Simulation summary

| Formula | Space group | Case | Functional | Remark | Result |
|---|---|---|---|---|---|
| NbPdTa | P4/nmm, tetragonal | - | r²SCAN | - | density of states within about 0.2 eV of the Fermi energy 0.733 states/eV per atom |
| Ag2AuGaLa4 | R-3m, rhombohedral | (10-10) facet, thickness t = 4.6 Å | r²SCAN | doubtful | density of states within about 0.2 eV of the Fermi energy 1.117 states/eV per atom |
| Cu3O6V | Cmc21, orthorhombic | (110) facet, thickness t = 13.2 Å | PBEsol | - | density of states within about 0.2 eV of the Fermi energy 0.271 states/eV per atom; maximum atom-resolved spin moment 0.528 μ_B |
| RhSbY | F-43m, cubic | (110) facet, thickness t = 11.4 Å | PBEsol | - | density of states within about 0.2 eV of the Fermi energy 0.782 states/eV per atom |
| MgNiTi | P4/nmm, tetragonal | - | LDA | - | density of states within about 0.2 eV of the Fermi energy 0.843 states/eV per atom |
| DyNi2Si2 | I4/mmm, tetragonal | (100) facet, thickness t = 3.9 Å | r²SCAN | doubtful: the cell isn't fully relaxed | density of states within about 0.2 eV of the Fermi energy 1.174 states/eV per atom; spin polarisation near the Fermi level -41.76 %; maximum atom-resolved spin moment 4.679 μ_B |
| beta-technetium(III) chloride | - | - | rVV10 | - | density of states within about 0.2 eV of the Fermi energy 1.166 states/eV per atom |
| Co2Ni3Pt | Amm2, orthorhombic | (010) facet, thickness t = 7.7 Å | HSEsol | doubtful: the run may have ended in a false, metastable or unconverged electronic or spin state | density of states within about 0.2 eV of the Fermi energy 0.212 states/eV per atom; spin polarisation near the Fermi level -2.09 %; maximum atom-resolved spin moment 2.248 μ_B |